PBEsol + Boltzmann transport with a constant mean free path run on La₂B₃Cl (P6̄m2, No. 187), r2SCAN-relaxed structure (remark: the same calculation in r2SCAN missed its lab check; the mean Hall coefficient's sign depends on the scattering that is assumed) finished: low-field Hall coefficient R0 for H ∥ a at T = 295 K = -3.08 ×10⁻¹⁰ m³/C, weak-field ordinary Hall constant at 295 K for a c-axis field (positive if hole-like) = 0.189 ×10⁻¹⁰ m³/C, ordinary Hall coefficient R0 in the weak-field limit at 295 K, averaged over directions (negative for electron-like carriers) = -1.99 ×10⁻¹⁰ m³/C
B3LYP-D4/C-PCM run on Si–N bond cleavage by aqueous OH⁻ in the silicon nitride cluster model Si(NH₂)₂(OH)-NHSiH₃, no further explicit waters, etchant at 1 mol/L, associative path (remark: this method missed its lab check; with so few waters the separated reactants lie too high, so the etchant seems too reactive; ωB97M-V's Si-N barriers are far below those from measured etch rates) finished: Gibbs energy change at 25 °C on going from the structure at the foot of the ωB97M-V barrier to the one at its top = 89.9 kJ mol⁻¹
scalar-relativistic r²SCAN run on an isolated pair of neutral Cr and Zn atoms, lowest electronic state found, spin-unrestricted finished: expectation value of the S² operator with the atoms 0.25 Å apart = 2.01, expectation value of the S² operator with the atoms 0.3 Å apart = 2.01, expectation value of the S² operator with the atoms 0.35 Å apart = 2.01, expectation value of the S² operator with the atoms 0.4 Å apart = 2.01, expectation value of the S² operator with the atoms 0.45 Å apart = 2.01, expectation value of the S² operator with the atoms 0.5 Å apart = 2.21
HSE06 run on zincblende GaAs (F4̄3m, No. 216), vacancy-H pair (V_As–Hᵢ), charge -1, spin 1/2, about C1 symmetry, nucleus: As with 4 Ga at 2.44 to 2.48 Å, 2.48 Å from the atom with the most spin (remark: this charge is never the stable one; the isotropic part lacks core polarization; in a test radical the isotropic part was over 25% off the all-electron value) finished: ⁷⁵As isotropic hfcc = 131 MHz, ⁷⁵As anisotropic hyperfine constant b (A∥ = a + 2b) = 16.6 MHz
PBEsol ΔSCF on r²SCAN+rVV10 geometries run on bare Ru(0001), Ge atom (in ClGe; bonded to Cl, and to 3 Ru of the surface) of reacted GeCl4 (split into ClGe (on Ru) and 3 × Cl (on Ru)), coverage 0.99 per nm² (remark: its lab check passed, but had no case like this; a 3p hole stands in for the 3d one; other products may be lower) finished: Fermi-referenced Ge 3d5/2 XPS binding energy calibrated to a single measured peak = 29.04 eV
r²SCAN+rVV10 run on NaTaO₃ crystallized in a perovskite lattice, epitaxial (001) film, in-plane biaxial strain of -1%, orthorhombic Pnma, pseudocubic cell with a ≤ b (remark: this method missed its lab check; r2SCAN+rVV10 missed a lab check of how strain shifts anatase's soft mode; the soft mode is very sensitive to the pseudopotentials) finished: soft-mode frequency along the a axis = 90 cm-1, soft-mode frequency (E ∥ b) = 90 cm-1, polar soft-mode frequency ωSM along c = 68 cm-1, soft-mode fraction of the ionic dielectric constant along a = 0.19, ratio of the soft-mode dielectric strength to the ionic permittivity along b = 0.19, soft-mode fraction of the ionic dielectric constant along c = 0.24
LAK on r²SCAN geometries run on amorphous Ga₂O₃ (a-Ga₂O₃), Ga atom (neighbours O at 1.84, 1.85, 1.87 and 1.89 Å; nearest metal Ga at 2.93 Å; 4.32 Å from the defect) at an O vacancy (charge +1; the missing O was bonded to 3 Ga; nearest metals Ga at 1.7 Å, Ga at 2.1 Å, Ga at 2.4 Å, Ga at 3.2 Å and Ga at 3.4 Å) (remark: not checked against measurements; a learned potential made the glass; the isotropic part lacks core polarization; this form is never the stable one in HSE06) finished: ⁶⁹Ga Fermi-contact hyperfine constant = 55.0 MHz, ⁶⁹Ga principal hyperfine coupling (smallest in magnitude) = 53.0 MHz, intermediate-magnitude ⁶⁹Ga A-tensor principal component = 53.4 MHz, ⁶⁹Ga HFC tensor principal value of greatest magnitude = 58.6 MHz
r²SCAN ΔSCF on r²SCAN+rVV10 geometries run on bare, unpassivated (100) TiN, surface Ti atom (bonded to 5 N, and to Sn of the adsorbate; 0.1 Å below the adsorbate-free surface's top heavy atom) beside reacted Sn(NMe2)4 (split into C6H18N3Sn (on Ti) and C2H6N (on Ti)), at a coverage of 0.86/nm² (remark: its lab check passed, but had no case like this; other products may be lower) finished: Ti 2p3/2 CLS relative to the substrate component = -0.03 eV, ΔBE_initial(Ti 2p3/2) vs. substrate peak = -0.05 eV, final-state (screening) contribution to the Ti 2p3/2 binding energy shift from the substrate line = 0.02 eV
RPBE//r²SCAN+rVV10 run on initially bare Cu(110), after adsorbing 22.3 H per nm², removal of one surface atom as CuH(g), 0.72 nm² cell (remark: not checked against measurements; an upper bound) finished: removal energy at the easiest site found, with any ligands taken from the surface = 2.30 eV
PBEsol run on clean Si(001)-2×1, band of the symmetric Si-Cl stretch of Cl bonded to Si (one mode per cell) at the reacting site after the step SiH2Cl2(g) → SiHCl2* + H* (at the two atoms of one dimer (bare Ge and bare Ge)), 2.4 nm² cell (remark: not checked against measurements; the product may have lower forms; rough, from few k-points) finished: IR intensity per cell summed over both in-plane directions = 4.3 km/mol
r²SCAN+rVV10 with HSE06 band edges run on In₄AsP₃ (P4̄3m, No. 215), Ta interstitial defect, chemically ordered alloy (remark: a lower state may be missing; spin-orbit coupling matters here, and is left out; less sure for a partly filled d or f shell; an unsure finite-size correction; a charge may not be stable) finished: transition level ε(4+/3+) measured from the VBM = 0.38 eV, transition level ε(4+/3+) measured down from the CBM = 0.76 eV, transition level ε(3+/2+) measured from the VBM = 0.51 eV, transition level ε(3+/2+) measured down from the CBM = 0.64 eV
r²SCAN+rVV10 run on single Sb adatom on substrate-free graphene with a Stone-Wales defect, at its landing site finished: Bader effective charge of Sb, positive for electron loss = 0.48 e, Hirshfeld spin moment of Sb = 0.91 Bohr magnetons, total magnetization = 1 Bohr magnetons, shortest Sb–C interatomic distance = 2.27 Å
PBEsol run on Zr₆CuBi₂ (P6̄2m, No. 189), r2SCAN-relaxed structure finished: areal ballistic conductance for transport normal to the (0001) plane = 0.624 ×10¹⁵ S/m², areal ballistic conductance for transport normal to the (101̄0) plane = 0.221 ×10¹⁵ S/m², areal ballistic conductance for transport normal to the (112̄0) plane = 0.220 ×10¹⁵ S/m², areal ballistic conductance for transport normal to the (101̄1) plane = 0.562 ×10¹⁵ S/m²
r²SCAN-D4//ωB97X-D3(BJ) run on gas-phase dissociation SiH3(Me-amd) → SiH3 + Me-amd, Me-amd: N,N'-dimethylacetamidinato (remark: not checked against measurements) finished: BDE(0 K) = 3.55 eV
transition-state theory on ωB97M-V//r²SCAN+rVV10 run on amorphous Al₂O₃ with 7.2 OH per 100 Å² of surface, MoO2Cl2 adsorbed on a full inhibitor layer of ethanol (bound by EtOH + OH* → C2H5O* + H2O; 5.4 per nm²), A = 1.11 nm², P = 10 Pa (remark: not checked against measurements; one patch of a glass that a learned potential made; the slab has a lower form; with estimated vibrations) finished: log10 θeq of the intact molecule at 400 °C, neglecting reactions = -6.7
binary-encounter-Bethe (BEB) theory on Hartree-Fock orbitals with an ωB97M-V threshold run on gaseous Si(NMe2)2(OH), name: bis(dimethylamido)(hydroxo)silicon (remark: not checked against measurements) finished: kiz (Maxwellian, Te = 2 eV) = 8.3e-16 m³/s, kiz (Maxwellian, Te = 3 eV) = 4.8e-15 m³/s, kiz (Maxwellian, Te = 5 eV) = 2.7e-14 m³/s, kiz (Maxwellian, Te = 10 eV) = 1.3e-13 m³/s
PBEsol run on ZrO₂:La (Pca2₁, 12.5% cation-site substitution, 3.12% of O sites vacant for charge balance), (001)-oriented film, ε = +2% (biaxial), one Zr₂₈La₄O₆₂ special quasirandom structure, monodomain, x1 along the long cell axis, x3 along P referenced to fluorite (remark: not checked against measurements; the polar phase is strongly distorted) finished: elastic modulus C44 = 55 GPa, elastic modulus C55 = 33 GPa, elastic modulus C66 = 55 GPa
transition-state theory with Eckart tunneling on ωB97M-V//ωB97X-D3(BJ) run on gas-phase reaction HfI4 + HOSiH2OSiH2OH → Hf(OSiH2OSiH2OH)I3 + HI, path: proton relay through the neighboring OH; second reactant: a molecular model of a pair of neighbouring silanols; surface modeled: silica (remark: not checked against measurements; the direct proton transfer may be lower; overstated, as the saddle lies below the reactants) finished: common logarithm of the limiting high-pressure reaction probability per collision at 100 °C = -2.9, common logarithm of the limiting high-pressure reaction probability per collision at 200 °C = -3.8, common logarithm of the limiting high-pressure reaction probability per collision at 300 °C = -4.3, common logarithm of the limiting high-pressure reaction probability per collision at 400 °C = -4.7
HSE06 on r²SCAN geometries run on amorphous Ga-Zn-O with Ga:Zn = 1:2, O atom (neighbours Ga at 1.81 Å (which has 4 O), Zn at 1.91 Å (4 O), Zn at 1.93 Å (4 O); 2.6 Å from the defect) at interstitial H (charge -1; as H on metal; nearest metals Zn at 1.6 Å, Zn at 1.8 Å, Zn at 2.8 Å, Zn at 3.2 Å and Ga at 3.3 Å) (remark: such values missed their lab check; a learned potential made the glass; usually not the lowest form at this charge; includes a lasting rearrangement of the glass) finished: ¹⁷O quadrupole coupling constant (C_Q) = 6.41 MHz, η (EFG) = 0.17
PBEsol on r²SCAN+rVV10 geometries run on a free-standing (011) film of 6 cation layers cut from polar orthorhombic (Pca21) ZrO2, polar axis c, with 1 × (OH⁻ added on the positive face and H⁺ added on the negative face) per 38 Å² cell (remark: not checked against measurements; sensitive to the arrangement of H) finished: E_vac(P+ face) − E_vac(P− face) = 0.89 eV
rev-vdW-DF2 run on PtO/Pt(111) finished: shortest Pt-Pt bond length at the adsorbate/surface interface = 2.55 Å, d_Pt–O of the adsorbed species = 1.74 Å
HSE06 on r²SCAN geometries run on amorphous In-Ga-Zn oxide (In:Ga:Zn = 1:3:2), O atom (bonded to 2 Ga and 1 Zn; 3.42 Å from the defect) at an O vacancy (charge +2; the missing O was bonded to 1 In, 1 Ga and 1 Zn; nearest metals In at 2.2 Å, Ga at 2.5 Å, Zn at 2.7 Å, Zn at 3.0 Å and Ga at 3.8 Å) (remark: such values missed their lab check; a learned potential made the glass; includes a lasting rearrangement of the glass) finished: ¹⁷O quadrupole coupling constant (C_Q) = 3.64 MHz
HSE06 run on wurtzite ZnO (P6₃mc, No. 186), Zn-site vanadium, charge +2, spin 1/2, about Cs symmetry, nucleus: Zn with 4 O at 1.93 to 2.11 Å, 3.27 Å from the atom with the most spin, mean of 2 alike finished: ⁶⁷Zn electric quadrupole coupling e²qQ/h = 25.9 MHz, quadrupole asymmetry parameter = 0.16, Voronoi spin population of the atom = 0.002 electrons, net s-electron spin within the atom's projector augmented-wave sphere = 0.001 electrons, local p-channel spin population (PAW-sphere projection) = 0.001 electrons
scalar-relativistic r²SCAN run on F + Cl system (two neutral atoms in free space), energy: CM frame, scattering: classical, potential: repulsive part, state: lowest found (remark: not checked against measurements) finished: MTCS at 100 eV = 2.07 Å², MTCS at 300 eV = 1.24 Å², MTCS at 1000 eV = 0.551 Å², MTCS at 3000 eV = 0.219 Å²